Calculated properties

RPBE run on Re at a Σ = 11 (332)[1-10] symmetric tilt GB in body-centred cubic Mo, solute concentration at the boundary of 1 atom/0.93 nm² (remark: the same calculation in r2SCAN missed its lab check) finished: segregation energy from a substitutional site in bulk Mo (negative if bound) (most stable site) = -0.48 eV